Simulation summary

a single Mo adatom on Mo(110) with Pb in a quarter of its top layer was studied in r2SCAN+rVV10 (remark: the added element's arrangement is assumed), where its shortest adatom–Mo bond length at the saddle point of the hop with the lowest activation energy equals 2.17 Å, its vertical distance above the clean surface's outermost atom at the saddle of the minimum-barrier hop equals 1.21 Å, its net atomic charge from Bader analysis at the saddle of the easiest hop equals 0.18 e and its abs(ms) of the adatom from Hirshfeld partitioning, saddle point of the lowest-barrier hop equals 1.79 Bohr magnetons.